DFT results

Compound, Space group, System, Theory, Result
NaAg2Te2, P-3m1, (10-13) surface, r²SCAN, electron work function 4.81 eV
Ni3CoTe8, "R-3m, #166", -, r²SCAN, formation energy -0.21 eV per atom
chalcopyrite ZnSiN2, -, -, "r²SCAN, harmonic", "min. optical phonon freq. at Γ (DFT-r2SCAN, neg. if imag.) 185 cm-1; r2SCAN frequency of the highest-lying Γ phonon before the LO-TO correction 894 cm-1; lowest r2SCAN vibrational frequency among modes that double the unit cell (negative for an imaginary mode) 139 cm-1; r2SCAN imaginary soft-mode frequency (most negative value, 0 if none) 0 cm-1; ω_max (r2SCAN) 1020 cm-1; r2SCAN phonon frequency averaged over all modes 503 cm-1"
Hf2Cd2N, "P-3m1, #164", -, LDA, D_calc 11.88 g/cm^3; energy relative to competing phases -28 meV/atom; DOS at the Fermi level 0.37 per eV per atom